Computed values

| compound | case | method | remark | Ru 3d5/2 BE shift from the substrate signal [eV] |
|---|---|---|---|---|
| bare, unpassivated (110) RuAl | surface Ru atom (bonded to 6 Al and 4 Ru, and to I of the adsorbate; 0.1 Å above the adsorbate-free surface's top heavy atom; one of 6 alike) beside intact adsorbed HfI4, at a coverage of 1.00/nm² | RPBE ΔSCF on r2SCAN+rVV10 geometries | its lab check passed, but had no case like this; partly dissociated, with a bond stretched by over 18% | -0.11 |